Relaxed structures from a DFT study of interstitial Pd in Zn4SeS3 (P-43m)

They can include metastable forms and reference structures, such as a clean host or a free molecule. Learned potentials proposed many of the starting structures, and made any amorphous part.

A periodic cell (PdS18Se6Zn24, charge +2), relaxed in r2SCAN:
49
Lattice="-5.4591 -5.4591 5.4591 -5.4591 5.4591 5.4591 -5.4591 0 -10.9182" pbc="T T T"
Zn -6.808 1.273 -6.872
S -8.165 -2.45 -5.451
Se -5.335 0.005 -5.464
S -8.172 2.506 -5.449
Zn -12.272 4.054 -4.066
Zn -9.532 -3.715 -4.049
Zn -12.357 -1.369 -3.968
Zn -6.782 -1.259 -3.992
Zn -9.536 1.269 -4.025
S -10.834 2.766 -2.78
S -10.967 -2.689 -2.656
S -5.431 -2.663 -2.72
S -2.642 -0.004 -2.659
S -5.368 2.637 -2.657
S -8.197 0 -2.641
S -13.685 0.029 -2.514
Zn -9.452 4.087 -1.464
Zn -6.795 -4.005 -1.429
Zn -9.533 -1.406 -1.361
Zn -4.018 -1.384 -1.361
Zn -12.263 1.721 -1.393
Zn -6.848 1.386 -1.336
S -8.176 -2.735 -0.012
Se -16.234 0.009 -0.006
Pd -13.636 -0.005 0.023
Se -11.029 0.025 0.031
Se -5.44 -0.016 0.012
S -8.188 2.752 -0.018
Zn -9.409 -4.09 1.43
Zn -12.212 -1.713 1.431
Zn -6.867 -1.382 1.385
Zn -4.035 1.391 1.36
Zn -9.534 1.482 1.427
Zn -6.857 4.075 1.396
S -13.577 0.017 2.539
S -5.455 -2.663 2.742
S -8.237 0.002 2.683
S -2.691 0.004 2.666
S -5.514 2.643 2.678
Zn -4.103 -1.26 4.015
Zn -4.126 3.753 4.047
Zn -6.809 -3.98 4.06
Zn -9.484 -1.383 4.079
Zn -6.926 1.374 4.052
S -8.158 -2.705 5.496
Se -10.9 0.012 5.467
Se -5.547 0 5.489
S -8.162 2.726 5.492
Zn -9.557 1.458 6.901

A periodic cell (PdS18Se6Zn24, charge +2, atomic moments summing to 1.7 μB), relaxed in r2SCAN with forces of up to 0.11 eV/Å left:
49
Lattice="-5.4591 -5.4591 5.4591 -5.4591 5.4591 5.4591 -5.4591 0 -10.9182" pbc="T T T"
S -8.189 -0.002 -8.182
Zn -6.867 1.385 -6.857
S -8.187 -2.752 -5.462
Se -10.918 0.004 -5.451
Se -5.457 0.002 -5.468
S -8.188 2.782 -5.461
Zn -9.507 1.383 -4.058
Zn -6.823 -1.395 -4.031
Zn -9.646 -3.917 -3.942
S -10.853 2.804 -2.803
S -10.98 -2.658 -2.661
S -5.439 -2.706 -2.718
S -13.678 0.019 -2.684
S -8.185 -0.002 -2.734
S -2.702 -0.011 -2.715
S -5.378 2.645 -2.655
Zn -12.187 1.548 -1.52
Zn -6.813 -4.014 -1.393
Zn -9.481 -1.398 -1.393
Zn -4.039 -1.391 -1.388
Zn -6.864 1.368 -1.37
Zn -9.497 4.084 -1.402
S -8.193 -2.74 -0.007
Pd -13.646 -0.011 -0.004
Se -10.92 0.021 0.002
Se -5.459 -0.026 -0.001
S -8.204 2.725 -0.025
Zn -9.477 -4.099 1.395
Zn -6.879 -1.391 1.388
Zn -1.437 -1.397 1.395
Zn -4.051 1.365 1.37
Zn -9.505 1.453 1.438
Zn -6.89 4.066 1.369
Zn -12.145 -1.528 1.53
S -5.478 -2.707 2.717
S -13.612 0.017 2.68
S -8.214 -0.01 2.713
S -5.537 2.644 2.651
Zn -4.231 3.93 3.927
Zn -6.869 -4.008 4.023
Zn -4.096 -1.395 4.03
Zn -9.485 -1.393 4.088
Zn -6.898 1.362 4.063
Se -5.454 -5.443 5.453
S -8.173 -2.735 5.48
Se -10.917 -0.007 5.457
S -8.181 2.721 5.464
Zn -9.564 1.446 6.85
Zn -6.88 -1.377 6.858

A periodic cell (PdS18Se6Zn24, charge +4), relaxed in r2SCAN with forces of up to 0.14 eV/Å left:
49
Lattice="-5.4591 -5.4591 5.4591 -5.4591 5.4591 5.4591 -5.4591 0 -10.9182" pbc="T T T"
S -8.175 0.01 -8.153
Zn -6.86 1.413 -6.84
Se -5.465 0.014 -5.454
S -8.173 -2.87 -5.446
Se -10.89 0.016 -5.437
S -8.182 2.91 -5.445
Zn -12.317 -1.359 -4.036
Zn -6.795 -1.405 -3.996
Zn -9.495 1.404 -4.041
Zn -9.681 -3.875 -3.879
S -10.823 2.835 -2.814
S -5.411 -2.69 -2.693
S -8.174 0.005 -2.737
S -2.664 -0.012 -2.689
S -10.991 -2.621 -2.617
S -13.698 0.029 -2.608
S -5.333 2.622 -2.617
Zn -12.132 1.555 -1.571
Zn -6.782 -3.962 -1.365
Zn -9.465 -1.381 -1.386
Zn -4.018 -1.373 -1.367
Zn -6.847 1.369 -1.359
Zn -9.507 4.098 -1.393
S -8.203 -2.734 0.004
Se -16.311 0.027 0.005
Pd -13.639 0.008 0.02
Se -10.952 0.043 0.021
Se -5.443 -0.024 0.013
S -8.209 2.732 -0.041
Zn -9.451 -4.107 1.421
Zn -6.875 -1.376 1.387
Zn -1.43 -1.384 1.425
Zn -4.034 1.371 1.377
Zn -6.897 4.064 1.371
Zn -9.476 1.494 1.469
Zn -12.066 -1.538 1.592
S -13.575 0.021 2.627
S -5.552 2.627 2.628
S -5.476 -2.694 2.712
S -8.217 -0.01 2.712
Zn -4.279 3.911 3.896
Zn -6.859 -3.971 4.021
Zn -4.114 -1.39 4.012
Zn -9.452 -1.396 4.105
Zn -6.888 1.36 4.062
S -8.139 -2.724 5.511
Se -10.905 -0.016 5.464
S -8.141 2.733 5.478
Zn -9.576 1.498 6.829

A periodic cell (PdS18Se6Zn24), relaxed in r2SCAN:
49
Lattice="-5.4591 -5.4591 5.4591 -5.4591 5.4591 5.4591 -5.4591 0 -10.9182" pbc="T T T"
Zn -6.842 -1.389 -9.492
Zn -6.868 1.407 -6.857
S -8.287 -2.637 -5.593
S -8.196 2.726 -5.457
Se -5.477 0.018 -5.444
Zn -9.553 -4.055 -4.063
Zn -9.531 1.41 -4.061
Zn -6.872 -1.355 -4.044
S -10.933 -2.734 -2.741
S -8.192 0.023 -2.73
S -2.706 0.039 -2.727
S -10.949 2.697 -2.715
S -5.466 2.733 -2.73
S -5.33 -2.632 -2.624
Zn -9.46 -1.464 -1.466
Zn -6.845 -4.054 -1.357
Zn -12.36 1.382 -1.386
Zn -6.861 1.415 -1.397
Zn -3.964 -1.294 -1.301
Zn -9.609 3.962 -1.305
Se -10.859 -0.073 -0.056
S -8.187 -2.736 0.006
Se -5.468 0.035 0.027
Se -0.006 -0.001 -0.001
S -8.196 2.7 0.035
Zn -9.526 -4.05 1.409
Zn -12.343 -1.394 1.416
Zn -6.882 -1.383 1.392
Zn -9.536 1.392 1.443
Zn -4.061 1.45 1.395
Zn -6.874 4.063 1.407
Pd -12.43 1.535 1.516
S -5.483 -2.717 2.699
S -2.73 0.042 2.698
S -5.471 2.744 2.735
S -13.741 -0.12 2.825
S -8.195 -0.008 2.75
Zn -4.147 -1.295 3.957
Zn -6.84 -4.037 4.068
Zn -9.53 -1.403 4.062
Zn -6.873 1.418 4.057
Zn -4.072 4.055 4.072
S -8.182 -2.712 5.451
Se -10.914 -0.01 5.474
Se -5.487 0.023 5.462
S -8.165 2.741 5.493
Zn -6.87 -1.388 6.863
Zn -9.52 1.408 6.861
S -8.216 -0.014 8.19

A periodic cell (PdS18Se6Zn24, charge -2), relaxed in r2SCAN with forces of up to 0.13 eV/Å left:
49
Lattice="-5.4591 -5.4591 5.4591 -5.4591 5.4591 5.4591 -5.4591 0 -10.9182" pbc="T T T"
Se -5.512 0.013 -10.862
Zn -9.502 -1.41 -6.863
Zn -6.89 1.329 -6.921
S -8.044 -2.618 -5.575
Se -10.916 -0.018 -5.459
Se -5.372 0.026 -5.532
S -8.212 2.644 -5.53
Zn -6.768 -1.346 -4.062
Zn -9.508 1.409 -4.057
Zn -9.027 -3.226 -3.344
S -8.087 0.12 -2.758
S -11.201 -2.646 -2.743
S -2.699 -0.064 -2.706
S -10.946 2.663 -2.736
Zn -7.27 -3.7 -1.723
Zn -9.205 -1.603 -1.521
Zn -4.033 -1.432 -1.382
Zn -15.018 -1.344 -1.351
Zn -12.281 1.258 -1.415
Zn -6.82 1.473 -1.383
Zn -9.501 3.94 -1.417
Se -10.742 -0.128 -0.105
Se -5.456 -0.02 0.007
S -8.171 2.684 0.063
S -8.103 -2.705 0.277
Pd -13.896 0.468 0.539
Zn -12.219 -1.524 1.275
Zn -6.804 4.093 1.347
Zn -9.46 -4.122 1.443
Zn -9.518 1.327 1.395
Zn -4.063 1.406 1.385
Zn -6.796 -1.356 1.545
S -10.842 -2.781 2.716
S -2.768 -0.036 2.677
S -10.827 2.744 2.69
S -5.449 2.741 2.714
S -5.433 -2.756 2.789
S -13.478 -0.338 2.809
S -8.169 0.026 2.799
Zn -6.857 -4.107 4.083
Zn -9.601 -1.341 4.07
Zn -6.825 1.431 4.078
S -8.262 -2.736 5.386
Se -11.031 0.1 5.353
S -8.194 2.697 5.478
Zn -6.989 -1.384 6.771
Zn -9.612 1.369 6.801
Zn -6.851 4.029 6.849
S -8.266 0.007 8.117

A periodic cell (PdS18Se6Zn24, charge -4), relaxed in r2SCAN:
49
Lattice="-5.4591 -5.4591 5.4591 -5.4591 5.4591 5.4591 -5.4591 0 -10.9182" pbc="T T T"
Zn -6.955 1.371 -6.919
S -8.27 -2.732 -5.758
Se -5.504 -0.002 -5.473
S -8.193 2.744 -5.526
Se -10.843 -5.419 -5.429
Zn -7.085 -1.374 -4.248
Zn -9.646 1.51 -4.203
Zn -4.15 1.4 -3.965
Zn -8.92 -3.376 -3.494
S -11.199 -2.756 -2.857
S -8.269 0.384 -2.821
S -2.768 0.15 -2.679
S -10.955 2.763 -2.749
Pd -7.438 -2.108 -2.008
Zn -9.698 -1.441 -1.605
Zn -12.338 1.393 -1.516
Zn -14.972 -1.343 -1.4
Zn -6.853 1.437 -1.36
Zn -9.543 3.984 -1.38
Se -10.984 -0.053 -0.078
Se -5.449 -0.101 -0.118
S -8.227 2.688 0.003
S -8.223 -2.789 0.244
Zn -4.011 1.287 1.215
Zn -9.501 1.267 1.344
Zn -12.363 -1.461 1.381
Zn -6.843 -1.392 1.391
Zn -1.353 -1.344 1.354
Zn -7.159 3.576 1.92
S -5.499 -2.727 2.735
S -13.699 -0.167 2.716
S -8.209 -0.099 2.729
S -2.744 -0.039 2.672
S -5.08 2.648 2.671
S -10.959 -2.675 2.759
S -10.682 2.542 2.799
Zn -7.1 1.769 3.705
Zn -8.868 3.522 3.701
Zn -4.169 -1.324 3.98
Zn -6.802 -4.097 4.075
Zn -9.573 -1.364 4.101
Zn -12.292 1.105 4.122
Se -5.586 0.102 5.325
S -8.189 -2.743 5.355
Se -11.021 -0.191 5.638
S -8.197 2.655 5.754
Zn -6.95 -1.348 6.72
Zn -9.645 1.34 6.898
S -8.202 -0.011 8.146

A periodic cell (PdS18Se6Zn24, charge -3, atomic moments summing to 0.6 μB), relaxed in r2SCAN with forces of up to 0.10 eV/Å left:
49
Lattice="-5.4591 -5.4591 5.4591 -5.4591 5.4591 5.4591 -5.4591 0 -10.9182" pbc="T T T"
Zn -6.937 1.293 -6.96
Zn -9.514 -1.39 -6.801
Se -5.334 0.061 -5.582
S -8.079 -2.535 -5.482
S -8.248 2.537 -5.514
Zn -6.738 -1.257 -4.116
Zn -9.555 1.351 -4.017
Zn -9.17 -3.185 -3.317
S -11.33 -2.646 -2.786
S -8.037 0.138 -2.757
S -2.737 -0.102 -2.725
S -11.015 2.588 -2.678
Zn -7.314 -3.744 -1.763
Zn -8.963 -1.666 -1.456
Zn -4.085 -1.462 -1.409
Zn -6.8 1.514 -1.405
Zn -9.53 3.905 -1.444
Zn -12.359 1.066 -1.34
Zn -14.85 -1.23 -1.247
Se -10.566 -0.246 -0.187
Se -5.482 -0.028 -0.005
S -8.17 2.687 0.049
Se -0.104 -0.004 0.076
S -7.952 -2.811 0.368
Pd -13.928 0.55 0.542
Zn -12.299 -1.425 1.107
Zn -9.52 1.291 1.345
Zn -6.798 4.076 1.35
Zn -4.097 1.408 1.384
Zn -9.474 -4.098 1.455
Zn -6.76 -1.353 1.602
S -10.894 -2.731 2.639
S -10.872 2.721 2.632
S -2.813 -0.081 2.652
S -5.413 2.783 2.732
S -5.41 -2.776 2.833
S -13.521 -0.348 2.793
S -8.166 0.037 2.797
Zn -9.631 -1.352 4.019
Zn -6.825 1.479 4.045
Zn -6.884 -4.156 4.059
S -8.327 -2.789 5.301
Se -11.058 0.075 5.31
Se -5.52 -0.003 5.447
S -8.231 2.698 5.452
Zn -7.061 -1.436 6.663
Zn -9.659 1.366 6.761
Zn -6.862 3.974 6.86
S -8.3 -0.022 7.97

A periodic cell (PdS18Se6Zn24, charge -1, atomic moments summing to 0.6 μB), relaxed in r2SCAN:
49
Lattice="-5.4591 -5.4591 5.4591 -5.4591 5.4591 5.4591 -5.4591 0 -10.9182" pbc="T T T"
Zn -6.811 -1.37 -9.47
Zn -6.85 1.402 -6.822
Zn -9.538 4.071 -6.833
S -8.357 -2.572 -5.678
S -8.199 2.737 -5.45
Se -10.891 -5.426 -5.427
Se -5.518 -0.032 -5.399
Zn -9.424 -4.02 -4.03
Zn -6.913 -1.489 -4
Zn -9.531 1.417 -4.048
S -10.944 -2.753 -2.755
S -8.185 0.024 -2.739
S -2.676 0.084 -2.723
S -10.98 2.665 -2.696
S -5.465 2.735 -2.723
S -5.253 -2.587 -2.549
Zn -6.894 -4.045 -1.484
Zn -9.428 -1.51 -1.52
Zn -6.878 1.43 -1.399
Zn -3.898 -1.261 -1.274
Zn -12.404 1.383 -1.334
Zn -9.636 3.897 -1.255
Se -10.831 -0.118 -0.092
S -8.195 -2.761 -0.004
Se -5.466 0.058 0.028
S -8.189 2.675 0.09
Zn -9.551 -4.064 1.397
Zn -12.344 -1.367 1.427
Zn -6.911 -1.375 1.357
Pd -12.314 1.421 1.404
Zn -4.074 1.482 1.393
Zn -6.872 4.09 1.404
Zn -9.584 1.393 1.474
S -5.505 -2.703 2.65
S -2.719 0.092 2.675
S -5.483 2.76 2.749
S -8.196 -0.006 2.751
S -13.796 -0.222 2.875
Zn -4.171 -1.257 3.879
Zn -6.802 -4.015 4.078
Zn -9.545 -1.385 4.063
Zn -6.89 1.426 4.069
S -8.185 -2.7 5.44
Se -10.941 0.021 5.444
Se -5.489 0.032 5.458
S -8.139 2.751 5.534
Zn -6.867 -1.388 6.864
Zn -9.528 1.399 6.853
S -8.221 -0.018 8.188

A periodic cell (PdS18Se6Zn24, charge +1, atomic moments summing to 0.9 μB), relaxed in r2SCAN:
49
Lattice="-5.4591 -5.4591 5.4591 -5.4591 5.4591 5.4591 -5.4591 0 -10.9182" pbc="T T T"
Zn -6.815 1.314 -6.86
S -8.176 -2.52 -5.456
Se -5.371 0.007 -5.455
S -8.174 2.567 -5.447
Zn -9.549 -3.815 -4.019
Zn -6.799 -1.305 -4.015
Zn -9.526 1.313 -4.028
S -10.852 2.78 -2.772
S -10.957 -2.674 -2.667
S -5.429 -2.685 -2.72
S -8.178 0.004 -2.669
S -2.666 0.004 -2.689
S -5.38 2.669 -2.66
S -13.663 0.025 -2.646
Zn -6.814 -4.022 -1.414
Zn -9.504 -1.396 -1.361
Zn -4.021 -1.381 -1.378
Zn -12.246 1.631 -1.411
Zn -9.46 4.085 -1.425
Zn -6.842 1.387 -1.342
S -8.172 -2.732 0.005
Se -16.332 0.023 0.01
Pd -13.632 -0.005 0.02
Se -10.927 0.021 0.022
Se -5.436 -0.013 0.012
S -8.175 2.744 -0.004
Zn -9.441 -4.079 1.426
Zn -6.853 -1.386 1.393
Zn -9.509 1.45 1.422
Zn -4.035 1.383 1.376
Zn -6.85 4.083 1.388
Zn -12.216 -1.612 1.456
S -5.45 -2.687 2.735
S -13.599 0.023 2.67
S -8.198 0.005 2.709
S -2.697 0.003 2.694
S -5.502 2.665 2.687
Zn -4.096 -1.294 4.028
Zn -4.133 3.853 4.032
Zn -6.82 -4.005 4.061
Zn -9.483 -1.368 4.085
Zn -6.901 1.383 4.071
S -8.175 -2.721 5.478
Se -10.905 0.017 5.462
Se -5.513 0.006 5.484
S -8.182 2.727 5.48
Zn -6.843 4.059 6.841
Zn -6.897 -1.376 6.898
Zn -9.54 1.424 6.887

A periodic cell (PdS18Se6Zn24, charge +3, atomic moments summing to 0.8 μB), relaxed in r2SCAN with forces of up to 0.13 eV/Å left:
49
Lattice="-5.4591 -5.4591 5.4591 -5.4591 5.4591 5.4591 -5.4591 0 -10.9182" pbc="T T T"
Zn -6.852 -1.393 -9.509
S -8.159 0.006 -8.195
Zn -6.836 1.354 -6.853
Se -5.405 0.012 -5.459
S -8.17 -2.66 -5.448
Se -10.936 0.01 -5.436
S -8.172 2.718 -5.449
Zn -9.604 -3.817 -3.957
Zn -12.329 -1.363 -4.008
Zn -6.791 -1.341 -4
Zn -9.51 1.35 -4.038
S -10.826 2.804 -2.798
S -5.422 -2.677 -2.705
S -8.184 0.005 -2.698
S -2.653 -0.01 -2.675
S -10.975 -2.657 -2.64
S -13.685 0.024 -2.568
S -5.344 2.626 -2.629
Zn -12.198 1.641 -1.483
Zn -6.782 -3.983 -1.387
Zn -9.494 -1.393 -1.379
Zn -4.015 -1.381 -1.364
Zn -9.478 4.097 -1.428
Zn -6.849 1.373 -1.345
S -8.188 -2.732 -0.003
Se -16.269 0.019 -0.006
Pd -13.631 -0.015 0.012
Se -10.993 0.028 0.025
Se -5.441 -0.022 0.012
S -8.202 2.739 -0.03
Zn -9.429 -4.101 1.424
Zn -6.868 -1.379 1.389
Zn -4.03 1.375 1.369
Zn -6.88 4.068 1.381
Zn -12.133 -1.623 1.528
Zn -9.506 1.488 1.452
S -13.573 0.019 2.589
S -5.537 2.627 2.647
S -5.46 -2.678 2.728
S -8.229 -0.006 2.698
Zn -6.835 -3.972 4.034
Zn -4.093 -1.342 4.026
Zn -4.213 3.836 3.956
Zn -9.466 -1.39 4.097
Zn -6.907 1.36 4.059
S -8.144 -2.718 5.506
Se -10.901 -0.004 5.468
S -8.15 2.728 5.486
Zn -9.565 1.476 6.864

A periodic cell (PdS18Se6Zn24), relaxed in r2SCAN with forces of up to 0.10 eV/Å left:
49
Lattice="-5.4591 -5.4591 5.4591 -5.4591 5.4591 5.4591 -5.4591 0 -10.9182" pbc="T T T"
Zn -6.856 1.409 -6.913
S -8.228 -2.784 -5.572
Se -5.444 0.009 -5.527
S -8.186 2.751 -5.532
Zn -7.033 -1.281 -4.333
Zn -9.638 1.512 -4.219
Zn -9.5 -4.075 -4.084
Zn -4.099 1.336 -4.008
S -10.924 -2.744 -2.797
S -8.357 0.189 -2.802
S -10.945 2.759 -2.762
S -2.736 -0.031 -2.715
S -5.469 2.723 -2.749
Pd -6.983 -1.535 -1.939
Zn -12.302 1.367 -1.474
Zn -4.034 -1.452 -1.394
Zn -9.557 -1.445 -1.44
Zn -6.864 1.397 -1.44
Zn -9.506 4.029 -1.435
Se -10.936 -0.035 -0.05
Se -5.435 0.011 0.012
S -8.169 2.731 -0.032
S -8.235 -2.8 0.057
Zn -9.445 1.306 1.272
Zn -12.319 -1.419 1.371
Zn -6.856 -1.439 1.378
Zn -1.401 -1.368 1.375
Zn -4.049 1.43 1.409
Zn -6.873 4.041 1.407
S -5.461 -2.773 2.685
S -8.177 -0.051 2.693
S -13.645 -0.026 2.698
S -2.737 0.002 2.711
S -10.705 2.54 2.746
S -5.472 2.721 2.729
Zn -6.865 -4.069 4.037
Zn -9.531 -1.405 4.034
Zn -4.088 -1.423 3.981
Zn -12.31 1.338 4.04
Zn -6.897 1.384 4.019
S -8.199 -2.742 5.424
Se -5.48 -0.023 5.386
Se -10.93 -0.049 5.463
S -8.153 2.712 5.479
Zn -6.866 -1.412 6.801
Zn -9.519 1.374 6.81
S -8.184 -0.021 8.131
Zn -9.529 -1.377 9.471
Se -10.914 0.004 10.886

A periodic cell (PdS36Se12Zn48, charge +2, atomic moments summing to 1.7 μB), relaxed in r2SCAN:
97
Lattice="5.4591 10.9182 5.4591 5.4591 5.4591 -10.9182 -5.4591 10.9182 -5.4591" pbc="T T T"
Zn 1.244 17.926 -14.839
S 2.718 10.933 -13.647
S -0.015 13.65 -13.631
Zn 4.056 12.27 -12.289
Zn 1.385 14.959 -12.319
Zn 4.012 23.205 -12.3
Se 5.454 5.472 -10.917
Se -0.007 10.927 -10.914
Se 5.478 10.895 -10.897
S 2.758 13.665 -10.944
Se 0.022 16.411 -10.945
S 2.743 19.112 -10.92
Zn 1.439 12.322 -9.565
Zn -1.398 15.007 -9.581
Zn 4.002 9.554 -9.536
Zn 6.866 12.323 -9.509
Zn 4.067 14.997 -9.512
Zn 1.414 17.789 -9.509
Zn 4.067 20.457 -9.514
Zn 6.835 23.253 -9.486
S 0.085 13.735 -8.272
S 0.013 8.189 -8.2
S 2.715 10.95 -8.176
S 8.169 10.897 -8.19
S 5.458 13.651 -8.197
S 2.757 16.41 -8.188
S 8.18 16.385 -8.19
S 5.46 19.121 -8.198
S 2.726 21.839 -8.188
S 5.369 8.277 -8.111
S -2.727 10.927 -8.144
Zn -1.237 12.466 -6.989
Zn 1.42 9.492 -6.89
Zn 1.457 15.018 -6.855
Zn 6.844 14.979 -6.867
Zn 4.074 17.807 -6.854
Zn 1.392 20.44 -6.869
Zn 6.843 20.435 -6.867
Zn 4.033 23.225 -6.853
Zn 4.008 6.85 -6.832
Zn 6.863 9.547 -6.803
Zn 4.073 12.337 -6.848
Se -0.008 5.473 -5.463
S -2.728 8.25 -5.457
Pd -2.729 10.92 -5.459
Se 0.007 10.934 -5.455
S -2.725 13.611 -5.456
S 2.732 13.658 -5.451
S 8.185 13.661 -5.462
Se -0.016 16.354 -5.485
Se 5.453 16.379 -5.466
S 2.72 19.119 -5.455
S 8.185 19.105 -5.469
S 2.713 8.206 -5.437
Se 5.46 10.95 -5.437
Zn 1.437 6.817 -4.067
Zn 4.069 9.539 -4.052
Zn 1.404 17.741 -4.107
Zn 6.86 17.758 -4.08
Zn 4.078 20.413 -4.074
Zn 6.864 12.334 -4.039
Zn 1.434 12.365 -4.013
Zn 9.492 14.945 -4.029
Zn -1.377 14.991 -4.029
Zn 4.066 14.995 -4.048
Zn -1.23 9.394 -3.918
S -2.726 10.933 -2.775
S -0.087 19.031 -2.813
S -0.011 2.752 -2.741
S 2.752 5.431 -2.731
S 5.458 8.192 -2.735
S 2.737 10.93 -2.721
S 0.018 13.673 -2.717
S 5.453 13.659 -2.724
S 2.73 16.403 -2.728
S 8.186 16.377 -2.734
S 0.089 8.114 -2.644
Zn 1.229 20.312 -1.537
Zn 1.383 4.063 -1.425
Zn 4.064 6.863 -1.417
Zn 1.444 9.543 -1.358
Zn 4.07 12.336 -1.386
Zn -1.366 12.354 -1.394
Zn 1.418 15.008 -1.384
Zn 6.843 14.977 -1.407
Zn 4.082 17.785 -1.427
S 2.737 8.177 -0.001
Se -0.003 10.927 -0.004
Se 5.472 10.928 0.005
S 2.729 13.659 0.001
S 8.179 13.654 0.002
Se 0.009 16.404 0.004
Zn 4.022 9.552 1.361
Zn 1.398 12.334 1.397
Zn 6.838 12.354 1.398
Zn 4.039 14.995 1.385
Zn 4.032 12.357 4.01

A periodic cell (PdS36Se12Zn48), relaxed in r2SCAN:
97
Lattice="5.4591 10.9182 5.4591 5.4591 5.4591 -10.9182 -5.4591 10.9182 -5.4591" pbc="T T T"
Zn 1.354 17.77 -14.965
S 2.721 10.921 -13.628
S 2.647 16.241 -13.557
Zn 4.039 12.328 -12.31
Zn 4.059 17.784 -12.264
Zn 4.056 23.229 -12.298
Zn 1.313 14.885 -12.222
Se 5.435 10.938 -10.904
S 2.715 13.615 -10.874
Se -0.022 16.367 -10.871
Se 5.459 16.367 -10.894
S 2.712 19.101 -10.893
Se 5.451 21.853 -10.873
Zn 4.056 9.495 -9.534
Zn 1.381 12.284 -9.492
Zn 6.857 12.319 -9.505
Zn -1.427 14.955 -9.494
Zn 4.044 14.968 -9.503
Zn 1.398 17.764 -9.487
Zn 6.864 17.772 -9.501
Zn 4.046 20.427 -9.501
Zn 6.858 23.251 -9.486
S 5.436 8.175 -8.174
S 2.748 10.901 -8.193
S 8.172 10.922 -8.165
S -0.015 13.627 -8.18
S 5.446 13.634 -8.176
S 2.711 16.352 -8.164
S 8.181 16.36 -8.177
S 5.447 19.091 -8.177
S 2.707 21.819 -8.172
S 5.413 24.538 -8.168
Zn 4.056 6.819 -6.85
Zn 1.456 9.458 -6.911
Zn 6.847 9.496 -6.852
Zn 6.845 14.958 -6.857
Zn 9.51 17.758 -6.854
Zn 6.845 20.425 -6.857
Zn -1.422 12.305 -6.847
Zn 4.058 12.296 -6.842
Zn 1.375 14.946 -6.845
Zn 4.049 17.753 -6.847
Zn 1.383 20.417 -6.844
Zn 4.026 23.208 -6.836
S -2.823 13.717 -5.584
Se 0.004 5.458 -5.45
S 2.747 8.175 -5.458
Se 0.057 10.85 -5.506
S 2.724 13.631 -5.457
Se 5.451 16.356 -5.457
Se 10.905 16.359 -5.453
S 2.726 19.093 -5.452
S 8.177 19.089 -5.461
Se 5.451 21.822 -5.451
Se 5.461 10.906 -5.445
S 8.172 13.633 -5.448
Se 0.005 16.372 -5.445
Zn 1.393 6.882 -4.068
Zn -1.421 9.512 -4.054
Zn 4.042 14.96 -4.061
Zn 9.499 14.964 -4.06
Zn 6.855 17.746 -4.065
Zn 4.047 20.425 -4.06
Zn 4.056 9.514 -4.045
Zn 1.406 12.313 -4.037
Zn 6.851 12.311 -4.039
Zn -1.406 15.017 -4.034
Zn 1.404 17.77 -4.042
Pd -1.521 12.465 -3.92
S 2.723 5.487 -2.747
S -0.011 8.182 -2.726
S 5.448 8.177 -2.713
S 2.726 10.898 -2.713
S 5.44 13.638 -2.718
S 2.766 16.401 -2.721
S 8.176 16.357 -2.722
S -0.013 19.094 -2.725
S 5.466 19.093 -2.745
S 2.72 21.814 -2.724
S 0.147 13.722 -2.624
Zn 1.316 4.146 -1.482
Zn 4.055 6.842 -1.381
Zn 1.38 9.505 -1.393
Zn 4.051 12.297 -1.384
Zn 6.841 14.961 -1.392
Zn 4.084 17.793 -1.383
Zn 1.386 20.421 -1.398
Zn 1.501 15.069 -1.297
S 2.72 8.178 0.002
Se 5.452 10.902 0.018
S 2.759 13.641 0.04
S 8.171 13.637 0.015
S 2.72 19.099 0.002
Zn 4.041 9.504 1.4
Zn 6.854 12.304 1.416
Zn 4.063 14.996 1.419
S 5.433 13.637 2.722
